DFT results

InGaZnO4 (amorphous, low density, 4.75 g/cm³), 24 In atoms, quenched structure 8, no defects by HSE06 on r2SCAN geometries (remark: such values missed their lab check, which had only other elements; a learned potential made the glass) → mean abs(C_Q) of In-115 over all sites 199 MHz, average absolute nuclear quadrupole coupling constant (C_Q) of ¹¹⁵In for the 5 sites with 4-fold oxygen coordination 209 MHz, average absolute nuclear quadrupole coupling constant (C_Q) of ¹¹⁵In for the 14 sites with 5-fold oxygen coordination 203 MHz, average absolute nuclear quadrupole coupling constant (C_Q) of ¹¹⁵In for the 5 sites with 6-fold oxygen coordination 175 MHz